{"compound": "LaMg3Pd", "space_group": "P21/m, No. 11", "method": "r2SCAN", "Drude plasma energy ħΩ_p [eV]": 3.28, "Fermi-surface rms average of v_F [×10⁵ m/s]": 4.66, "λ × ρ_0 [×10⁻¹⁶ Ω m²]": 22.9, "min. plasma freq. [eV]": 2.91, "maximum Drude plasma frequency [eV]": 3.67, "ρ × λ (best axis) [×10⁻¹⁶ Ω m²]": 19.4}
{"compound": "NbV2Se6", "space_group": "C2/m, No. 12", "method": "r²SCAN+rVV10", "Drude plasma energy ħΩ_p [eV]": 1.53, "Fermi-surface rms average of v_F [×10⁵ m/s]": 1.82, "λ × ρ_0 [×10⁻¹⁶ Ω m²]": 60.6, "min. plasma freq. [eV]": 0.39, "maximum Drude plasma frequency [eV]": 2.03, "ρ × λ (best axis) [×10⁻¹⁶ Ω m²]": 34.2}
{"compound": "Co3Ni2Rh", "space_group": "Fddd", "method": "r2SCAN", "Drude plasma energy ħΩ_p [eV]": 5.47, "Fermi-surface rms average of v_F [×10⁵ m/s]": 4.06, "λ × ρ_0 [×10⁻¹⁶ Ω m²]": 9.16, "min. plasma freq. [eV]": 5.32, "maximum Drude plasma frequency [eV]": 5.56, "ρ × λ (best axis) [×10⁻¹⁶ Ω m²]": 8.56}
{"compound": "In7Sn5", "space_group": "Pmm2, No. 25", "method": "r2SCAN", "Drude plasma energy ħΩ_p [eV]": 7.55, "Fermi-surface rms average of v_F [×10⁵ m/s]": 11.2, "λ × ρ_0 [×10⁻¹⁶ Ω m²]": 10.3, "min. plasma freq. [eV]": 7.20, "maximum Drude plasma frequency [eV]": 7.76, "ρ × λ (best axis) [×10⁻¹⁶ Ω m²]": 9.68}
{"compound": "LaCo5P3", "space_group": "Cmcm", "method": "r2SCAN", "Drude plasma energy ħΩ_p [eV]": 2.11, "Fermi-surface rms average of v_F [×10⁵ m/s]": 2.32, "λ × ρ_0 [×10⁻¹⁶ Ω m²]": 28.6, "min. plasma freq. [eV]": 1.76, "maximum Drude plasma frequency [eV]": 2.48, "ρ × λ (best axis) [×10⁻¹⁶ Ω m²]": 21.3}
{"compound": "Pd14PtZn", "space_group": "Amm2, No. 38", "method": "r2SCAN", "Drude plasma energy ħΩ_p [eV]": 4.41, "Fermi-surface rms average of v_F [×10⁵ m/s]": 2.98, "λ × ρ_0 [×10⁻¹⁶ Ω m²]": 9.53, "min. plasma freq. [eV]": 3.60, "maximum Drude plasma frequency [eV]": 4.81, "ρ × λ (best axis) [×10⁻¹⁶ Ω m²]": 8.46}
{"compound": "SrMg2GeSi", "space_group": "I4mm, No. 107", "method": "r2SCAN", "Drude plasma energy ħΩ_p [eV]": 2.65, "Fermi-surface rms average of v_F [×10⁵ m/s]": 5.36, "λ × ρ_0 [×10⁻¹⁶ Ω m²]": 39.7, "min. plasma freq. [eV]": 2.55, "maximum Drude plasma frequency [eV]": 2.84, "ρ × λ (best axis) [×10⁻¹⁶ Ω m²]": 33.8}
{"compound": "BaCuZnGe2", "space_group": "I-4m2", "method": "r2SCAN", "Drude plasma energy ħΩ_p [eV]": 4.49, "Fermi-surface rms average of v_F [×10⁵ m/s]": 7.16, "λ × ρ_0 [×10⁻¹⁶ Ω m²]": 18.1, "min. plasma freq. [eV]": 3.98, "maximum Drude plasma frequency [eV]": 4.73, "ρ × λ (best axis) [×10⁻¹⁶ Ω m²]": 16.9}